First-principles data

According to DD-RSH-CAM, ReO3-type scandium(III) fluoride has a theoretical excess of the smallest direct bandgap over the fundamental bandgap at the DD-RSH-CAM level of 0.48 eV.
According to DD-RSH-CAM with spin-orbit coupling, CdSc2O4 [Pnma, No. 62] has a theoretical excess of the smallest direct bandgap over the fundamental bandgap at the DD-RSH-CAM level of 0.15 eV.
At the DD-RSH-CAM with spin-orbit coupling level, xenotime-type scandium orthoarsenate shows a theoretical excess of the smallest direct bandgap over the fundamental bandgap at the DD-RSH-CAM level of 0.00 eV.
According to DD-RSH-CAM with spin-orbit coupling, Sc2Se3 (scandium sesquiselenide) [Fddd, No. 70] has a theoretical excess of the smallest direct bandgap over the fundamental bandgap at the DD-RSH-CAM level of 0.01 eV.
At the DD-RSH-CAM with spin-orbit coupling level, ZnH4C4O4 (zinc succinate) [C2/c, No. 15] shows a theoretical excess of the smallest direct bandgap over the fundamental bandgap at the DD-RSH-CAM level of 0.03 eV.
According to DD-RSH-CAM with spin-orbit coupling, RbScO2 [P6_3/mmc, No. 194] has a theoretical excess of the smallest direct bandgap over the fundamental bandgap at the DD-RSH-CAM level of 0.52 eV.